Calculated properties

Sb impurity in ruthenium monosilicide (Pm-3m) (rich limits from the elemental reference phases or the onset of spontaneous vacancy formation, neglecting secondary compound phases) was studied in PBEsol on r2SCAN geometries (remark: the same calculation in r2SCAN missed its lab check; may not be converged with the cell's size; this route is in doubt), where its equilibrium activation energy of diffusion by Ru vacancies, from its most stable site (Ru-rich) equals 8.16 eV and its equilibrium activation energy of diffusion by Ru vacancies, from its most stable site (Si-rich) equals 5.40 eV.